[HSE] Ta4VW (Pmmm) (remark: doubtful: it includes the strain energy of another functional's geometry): formation energy from the elements = -0.02 eV/atom
[WC] PtCrRuV (Pmmm, No. 47): density of states within about 0.2 eV of the Fermi energy = 0.984 states/eV per atom, average electron speed at the Fermi level = 4.007 10⁵ m/s